Task: estimate the the Wannier-Mott model (on r2SCAN's masses and permittivity) result for chalcopyrite AgAlS2 [I-42d].
Answer: calculated binding energy of the exciton that the optical gap counts 0.09 eV

Q: What does r2SCAN give for Sc2RuZn5 [Pn-3m]?
A: The magnetic moment is 0.00 μB per atom.

Q: What does r2SCAN give for Ba2Cu2ThSe5 [C2/m]?
A: The density is 6.36 g/cm³, the energy above competing phases is -18 meV/atom and the cohesive energy is 4.72 eV/atom.

Task: estimate the r2SCAN+rVV10 result for RbScTiO4 [P21/m].
Answer: magnetic moment 0.00 μB per atom

Q: What does r2SCAN give for cubic TiFe [Pm-3m]?
A: The calculated band gap is 0.00 eV.
As measured, TiFe (Pm-3m) has a band gap of 0 eV (CsCl type, a metal, no gap).

Q: What does r2SCAN give for ScTaB3 [Cmcm] (no spin)?
A: The density is 8.24 g/cm³, the cohesive energy is 7.00 eV/atom and the states at Fermi level is 0.27 per eV per atom.

Q: What does HSE06 give for tetragonal Li4I2BrCl [I-4]?
A: The calculated band gap is 5.49 eV.

Task: estimate the PBEsol result for orthorhombic K2SrWO5 [Imm2].
Answer: magnetic moment 0.00 μB per atom

Task: estimate the r2SCAN result for orthorhombic CdMnRhO4 [Imma].
Answer: magnetic moment 0.00 μB per atom

Q: What does r2SCAN give for tetragonal CsRhSn4 [I4/mcm]?
A: The density is 6.09 g/cm³, the cohesive energy is 3.50 eV/atom and the states at Fermi level is 0.19 per eV per atom.

Task: estimate the r2SCAN with spin-orbit coupling result for Tl3TaS4 [I-43m].
Answer: Rashba coefficient of the conduction edge in r2SCAN 0.00 eV Å and valley splitting of the valence edge in r2SCAN 0.000 meV

Q: What does a fit to the RPA's screening (on r2SCAN's bands) give for orthorhombic BaPbBr4 [Pmn21]?
A: The inverse range of the screening is 1.20 Å⁻¹.

Task: estimate the r2SCAN+rVV10 result for tetragonal Cu2HgHfTe4 [P-42m].
Answer: volume 28.9 Å³ per atom

Q: What does r2SCAN+rVV10 give for rocksalt YSb?
A: The calculated band gap is 0.00 eV.

Task: estimate the r2SCAN+rVV10 result for rhombohedral KLaTe2 [R-3m].
Answer: calculated least direct gap 2.42 eV

Task: estimate the PBE result for cubic Cs2ReBr6 [Fm-3m].
Answer: largest atomic moment 1.91 μB, magnetisation 0.00 T and lead of parallel spins over the best other order -9 meV per magnetic atom

Q: What does r2SCAN give for CsTaO3 [R3m]?
A: The electronic permittivity by r2SCAN is 4.45.

Q: What does r2SCAN give for tetragonal Th2Al [I4/mcm]?
A: The magnetic moment is 0.00 μB per atom.

Task: estimate the r2SCAN result for rhombohedral CaHgO2 [R-3m].
Answer: shear modulus 17 GPa and Young's modulus 47 GPa

Task: estimate the r2SCAN result for tetragonal Ru2FeGa [P4/mmm].
Answer: magnetic moment 0.00 μB per atom

Q: What does r2SCAN give for ReCoIr4 [Amm2]?
A: The calculated band gap is 0.00 eV.

Q: What does PBEsol+DMFT at 600 K, paramagnetic give for pyrochlore Lu2Rh2O7 (double counting: following, kelvin: 600)?
A: The paramagnet's gap by DMFT is 0.0 eV, the mass enhancement by DMFT is 2.3, the electronic heat capacity coefficient γ by DMFT, per formula unit is 84.3 mJ/(mol K²), the paramagnet's largest lasting local moment along one axis by DMFT is 0.7 μB and the largest instantaneous local moment along one axis by DMFT is 1.45 μB.

Task: estimate the HSEsol result for trigonal Na2SnTe2 [P-3m1].
Answer: volume 31.1 Å³ per atom

Task: estimate the r2SCANh result for α-MnS [Fm-3m].
Answer: band gap by r2SCANh 2.71 eV

Task: estimate the r2SCAN+rVV10 result for orthorhombic KCN [Imm2].
Answer: magnetic moment 0.00 μB per atom

Q: What does r2SCAN+rVV10 give for Bi2Ge2Se5 [P-3m1]?
A: The calculated band gap is 0.60 eV.

Task: estimate the r2SCAN+rVV10 result for orthorhombic Rb2WSe4 [Pnma].
Answer: density 4.83 g/cm³, energy above competing phases -80 meV/atom and cohesive energy 3.96 eV/atom

Q: What does PBE give for tetragonal La3Ni2N3 [I4/mmm]?
A: The magnetic moment is 0.00 μB per atom.

Q: What does r2SCAN give for tetragonal Cu2Co3Se4 [P-4m2]?
A: The largest atomic moment is 2.26 μB, the magnetisation is 0.00 T and the lead of parallel spins over the best other order is -153 meV per magnetic atom.

Task: estimate the r2SCAN result for tetragonal EuRhSiH [P4/nmm].
Answer: largest atomic moment 6.50 μB, magnetisation 1.21 T, size of the spin polarisation at Fermi level 75 % and lead of parallel spins over the best other order 5 meV per magnetic atom

Task: estimate the PBE result for elpasolite Cs2NaGdCl6.
Answer: volume 32.9 Å³ per atom

Task: estimate the r2SCAN+U result for monoclinic Cs2FeTiO4 [C2] (remark: the magnetic order is undecided).
Answer: magnetic moment 0.50 μB per atom